Simulation summary

Lu17PtAl6O36 (lutetium platinum aluminum oxide) in No. 1 / r2SCAN (remark: the magnetic order is undecided) / magnetic moment per atom: 0.0 Bohr magnetons per atom
monoclinic Ga2CaO4 / r2SCAN (on a learned potential's structures, which DFT didn't relax again where its forces were small, with any size correction from that potential's own relaxations) (remark: here with no correction for the supercell's size) / Em (Cu_i, lowest-barrier path): 1.577 eV
Y2VO5 (yttrium vanadium oxide) in No. 15 / r2SCAN+U (remark: the magnetic order is undecided) / magnetic moment per atom: 0.1 Bohr magnetons per atom
Ti-W compound TiW in No. 65, (010) face, slab: large / the study of adsorption in BEEF-vdW (on RPBE's structures) / BEEF-vdW error estimate for E_ads(N): 0.35 eV / BEEF-vdW error estimate for E_ads(O): 0.21 eV / BEEF-vdW ensemble uncertainty in the adsorption energy difference between N and O: 0.30 eV
Mg2GeO4 in Fd-3m / HSE06 / magnetic moment per atom: 0.0 Bohr magnetons per atom
Hf-Pt-Al compound Hf6PtAl2 in No. 189 / r2SCAN / volume: 20 Å³/atom
FeCo10B3 (iron cobalt boride) in No. 225, Ag as a dilute alloying solute / r2SCAN / dissolution energy of silver: 1.25 eV / Ag solution enthalpy at saturation: 1.25 eV / lattice volume change per dissolved silver atom: 6.0 Å3
VSCl in No. 59 / r2SCAN+D4 / mass density: 3.24 g/cm^3 / decomposition energy (negative if stable): 61 meV per atom